crystal & symmetry & system & method & remark & result \\
\hline
Mg6NiO8 & Fm-3m & (210) surface, no spin & r²SCAN+U & may be polar & surface formation energy 1.92 J/m^2 \\
Li2CuCo2O6 & C2/m, #12 & - & r²SCAN+U & - & K_0 118 GPa \\